## a-InGaZnO4 (low density, 5.24 g/cc), O atom (bonded to 2 In and 1 Ga at 1.83 to 2.10 Å), defect-free, quenched sample 8
r2SCAN with semicore states results
remark: such values missed their lab check; a learned potential made the glass
quadrupole coupling C_Q of ¹⁷O: 5.37 MHz